First-principles data

dried amorphous SiO2, with strained, exposed Si and 1.4 free OH per nm², O atom (bonded to H and C; accepting an H bond from O, donating an H bond to O) of intact adsorbed tBuCOOH, coverage 0.69 per nm²
functional: r²SCAN+rVV10
remark: one small patch, and a learned potential made the glass; the surface is metastable, as it has a lower form; at best metastable, as a reacted form is lower
length of the O–H bond: 1.07 Å
length of the O–C bond: 1.28 Å
H-to-acceptor distance in the hydrogen bond received from oxygen: 2.17 Å
H···acceptor distance of the hydrogen bond donated to O: 1.39 Å
vertical offset Δz from the highest non-H atom of the pre-adsorption surface: -0.4 Å